DFT results

Crystal, Space group, Case, Theory, Remark, Result
InSbTe3, #62, "atomically thin sheet, 4 layers", HISS, -, mean electron mass 0.29 electron masses
Mn2GeSe4, I-42m, "(101) surface, 5.1 Å film", PBEsol, not the ground state, surface energy 0.25 J/m²
Ca2IrInN, #123, "manganese substitutional on iridium, 1 in 6", r2SCAN, -, lattice constant a 5.110 Å; lattice constant c 3.805 Å; mean distance from the doped site to its 2 nearest neighbours 1.865 Å; change in volume per atom -0.191 %
Sr2Ag, #12, "potassium substitutional on strontium (3-fold site), 1 in 24", r2SCAN+SOC, doubtful: it includes the strain energy of another functional's geometry, substitution energy 0.58 eV
SrPb2Te3, #164, -, HSE06, -, lattice constant a 4.655 Å; lattice constant c 11.43 Å; density 6.848 g/cm³; mean distance to the nearest neighbour 3.285 Å; shortest distance between two atoms 3.272 Å
L12 AuCu3, Pm-3m, "Bi substituting for Au, 1 in 8", HISS, -, density of states within about 0.4 eV of the Fermi level 0.210 states/eV per atom
Mg2YSi2, #10, "tin substitutional on silicon, 1 in 12", mBEEF, -, density of states within about 0.4 eV of the Fermi level 0.306 states/eV per atom
Cs2MgI4, #139, -, HSE06, -, shear modulus (Hill average) 5.38 GPa; Young's modulus (Hill average) 14.00 GPa; elastic constant C11 22.09 GPa; elastic constant C12 5.44 GPa; elastic constant C13 7.10 GPa; elastic constant C33 22.12 GPa